With r²SCAN, we obtain for a Zn atom (bonded to 4 O at 1.91 to 2.03 Å) in a-InGaZnO4 (undefected host, quenched structure no. 6) (remark: such values missed their lab check; a learned potential made the glass) a quadrupole coupling C_Q of ⁶⁷Zn of 20.4 MHz and a field-gradient asymmetry η of 0.85.